Computed values

Calculations on KNb12C8Se8 (space group P63/mmc) with DFT-r2SCAN yield a shear modulus of 36 GPa and an E-modulus of 90 GPa. Calculations on La3CuO6 (lanthanum copper oxide) (space group P2/m) with r2SCAN+U yield a shear modulus of 53 GPa and an E-modulus of 141 GPa. Calculations on Zn2Ti3Ta2O13 (space group P-1) with DFT-r2SCAN yield a shear modulus of 73 GPa and an E-modulus of 192 GPa. Calculations on Fe2Co3Ga (space group P-3m1) with DFT-r2SCAN yield a shear modulus of 112 GPa and an E-modulus of 284 GPa. With r2SCAN+U, we obtain for Sr(VO)2(AsO4)2 (space group P212121) a shear modulus of 48 GPa and an E-modulus of 122 GPa. Calculations on ZnGaAsTe (space group Pmn21) with r2SCAN+rVV10 yield a shear modulus of 34 GPa and an E-modulus of 87 GPa. Calculations on Cu6GaGe (copper gallium germanide) (space group P4/mmm) with DFT-r2SCAN yield a shear modulus of 50 GPa and an E-modulus of 136 GPa. With DFT-r2SCAN, we obtain for Li2Ni31O32 (lithium nickel oxide) (space group R-3m) a shear modulus of 94 GPa and an E-modulus of 245 GPa. Calculations on LiHfW3S8 (lithium hafnium tungsten sulfide) (space group P63/mmc) with DFT-r2SCAN yield a shear modulus of 36 GPa and an E-modulus of 87 GPa. Calculations on ScMgAu2 (space group Fm-3m) with DFT-r2SCAN yield a shear modulus of 38 GPa and an E-modulus of 103 GPa. With DFT-r2SCAN, we obtain for Zr4C3O (space group Pm-3m) a shear modulus of 173 GPa and an E-modulus of 416 GPa. With DFT-r2SCAN, we obtain for ZnRe2N4 (space group Pbcm) a shear modulus of 95 GPa and an E-modulus of 249 GPa. With DFT-r2SCAN, we obtain for CsNdIr4Si4 (cesium neodymium iridium silicide) (space group P4/nmm) a shear modulus of 52 GPa and an E-modulus of 126 GPa. With DFT-r2SCAN, we obtain for Ba7Al2Bi intermetallic (space group Cmc21) a shear modulus of 8 GPa and an E-modulus of 19 GPa. Calculations on KAlSi (potassium aluminum silicide) (space group P63/mmc) with DFT-r2SCAN yield a shear modulus of 26 GPa and an E-modulus of 63 GPa. Calculations on Rb4Hf5O12 (rubidium hafnium oxide) (space group P-3) with r2SCAN+rVV10 yield a shear modulus of 44 GPa and an E-modulus of 113 GPa. Calculations on magnesium orthotellurate (Mg3TeO6) (space group C2/c) with DFT-r2SCAN yield a shear modulus of 53 GPa and an E-modulus of 140 GPa. Calculations on MgNiN (magnesium nickel nitride) (space group P42/mmc) with DFT-r2SCAN yield a shear modulus of 60 GPa and an E-modulus of 157 GPa. Calculations on Ta3Ru8Al3Sn2 intermetallic (space group P4/mmm) with r2SCAN+rVV10 yield a shear modulus of 136 GPa and an E-modulus of 347 GPa. Calculations on TiPt6Zn intermetallic (space group P4/mmm) with DFT-r2SCAN yield a shear modulus of 98 GPa and an E-modulus of 259 GPa. With r2SCAN+rVV10, we obtain for Be2AsBr (space group I-42d) a shear modulus of 32 GPa and an E-modulus of 80 GPa. With DFT-r2SCAN, we obtain for V3S4 (space group P1) a shear modulus of 47 GPa and an E-modulus of 112 GPa. With DFT-r2SCAN, we obtain for BaTh5P6 (barium thorium phosphide) (space group P-3m1) a shear modulus of 50 GPa and an E-modulus of 129 GPa. With DFT-r2SCAN, we obtain for RuIr3Ga4 intermetallic (space group Im-3m) a shear modulus of 100 GPa and an E-modulus of 265 GPa.